Calculated properties

melt-quenched amorphous InGaZnO4 (quench rate 270 K/ps), O atom (neighbours Zn at 1.86 Å (which has 3 O), Ga at 1.92 Å (4 O), Zn at 2.14 Å (5 O), In at 2.27 Å (5 O); 3.47 Å from the defect) at an O vacancy (charge +2; the missing O was bonded to 1 In and 2 Zn; nearest metals Zn at 2.6 Å, Zn at 2.7 Å, In at 3.1 Å, Zn at 3.5 Å and Ga at 3.6 Å), broadened by 1 eV, energy scale aligned to the experimental peak of ZnO; r2SCAN with half a core hole (remark: such values missed their lab check; a learned potential made the glass; includes a lasting rearrangement of the glass); onset of the O K-edge absorption (where the cross-section reaches 0.25 Mb) 532.06 eV; centroid of the O K-edge absorption (over 528 to 548 eV) 538.70 eV; peak energy of the O K-edge absorption (1st of 5 peaks) 533.7 eV; peak energy of the O K-edge absorption (2nd of 5 peaks) 535.0 eV; peak energy of the O K-edge absorption (3rd of 5 peaks) 537.0 eV; peak energy of the O K-edge absorption (4th of 5 peaks) 539.7 eV
amorphous multicomponent oxide with In, Ga and Zn cations in a mole ratio of 2:3:1, O atom (neighbours Ga at 1.84 Å (which has 4 O), Ga at 2.06 Å (5 O), In at 2.08 Å (4 O)), melt-quench model no. 7, without defects, 1 eV smearing, energy calibration from the experimental ZnO peak position; LAK with a full core hole on r2SCAN geometries (remark: such values missed their lab check; a learned potential made the glass); onset of the O K-edge absorption (where the cross-section reaches 0.25 Mb) 531.81 eV; centroid of the O K-edge absorption (over 528 to 548 eV) 538.69 eV; peak energy of the O K-edge absorption (1st of 3 peaks) 533.6 eV; peak energy of the O K-edge absorption (2nd of 3 peaks) 537.1 eV; peak energy of the O K-edge absorption (3rd of 3 peaks) 546.5 eV